Simulation summary

compound & space group & system & functional & remark & result \\
\hline
cubic AlGaRu2 & Fm-3m, no. 225 & - & r2SCAN+rVV10 & - & formation energy -0.52 eV/atom \\
orthorhombic La4O4Se2S & Amm2, no. 38 & - & Boltzmann equation in the hybrid HSE06 & - & share of the lattice thermal conductivity that is tunnelling between modes in HSE06 at 300 K 7.00 %; ratio of the best direction's lattice thermal conductivity to the worst's at 300 K by the Boltzmann equation in HSE06 2.56; lattice thermal conductivity in its worst direction at 300 K by the Boltzmann equation in HSE06 2.03 W/(m K); mean width of the phonons, as a share of their frequency, in HSE06 at 300 K 2.3 %; mean lattice thermal conductivity at 300 K by the Boltzmann equation in HSE06 3.69 W/(m K) \\
trigonal Ni3Ca2LiH9 & P-3m1, no. 164 & - & GGA-PBEsol & - & net magnetic moment 0.00 μB/atom \\
B2 WMo & Pm-3m & - & r2SCAN, from the optical spectrum & - & plasma energy of the free electrons 7.17 eV \\
Hg2PoSe & Cmmm & (110) surface & r2SCAN+rVV10 & - & work function 4.90 eV \\
monoclinic Sn6Au5 & C2/m, no. 12 & - & r2SCAN meta-GGA & - & density 10.23 g/cm³; energy above competing phases 76 meV/atom; cohesive energy 3.38 eV/atom; states at Fermi level 0.41 per eV per atom \\
monoclinic Al4Mg7BaTe14 & Cm, no. 8 & - & r2SCANh & - & calculated least direct gap 3.06 eV; density 4.12 g/cm³ \\
(1 2 1) monoclinic Al4Gd4O11 surface & Pm, no. 6 & - & r2SCAN meta-GGA & - & surface energy 1.47 J/m2 \\
(1 2 0) monoclinic CsCuO3 surface & P21/c, no. 14 & - & r2SCAN+U & perhaps lowered by a distortion & surface energy 0.17 J/m2 \\
tetragonal BeZnSe2 & P-4m2, no. 115 & - & r2SCAN meta-GGA & - & formation energy -0.87 eV/atom \\
hexagonal WSeS & P-6m2, no. 187 & - & r2SCAN+rVV10 & - & volume 19.6 Å³/atom \\
rhombohedral Ni3Y4PbO14 & R-3m, no. 166 & - & r2SCAN+U & - & shear modulus 103 GPa; Young's modulus 262 GPa \\
Na3IrB & P4/nmm & - & r2SCAN, from the optical spectrum & - & plasma energy of the free electrons 4.36 eV \\
rhombohedral IrRhSe3 & R-3, no. 148 & wavelength: 850, thickness: 800, diameter: 10, bias: 2.8, gap: HSE06, bands: hse06 & AMSET (on HSE06's bands) & - & mobility of electrons in the photodiode 270.6 cm²/(V s); mobility of holes in the photodiode 1444.3 cm²/(V s) \\
Th3As4 & I-43d & carriers: holes & PBEsol, with HSE06's band energies & - & hole mobility from full matrix elements, along the best axis 140 cm²/(V s); weighted hole mobility, the mobility times the density-of-states mass to the power 3/2 250 cm²/(V s); momentum relaxation time of holes 39 fs; size of the Seebeck coefficient with 10¹⁸ holes per cm³, by that model 480 μV/K; acoustic phonons' share of the holes' resistance, to the nearest 5% 5 %; holes' density-of-states mass on HSE06's bands 1.47 mₑ \\
ZnAlGeN3 & I-42d & - & r2SCAN meta-GGA & - & volume 11.0 Å³/atom \\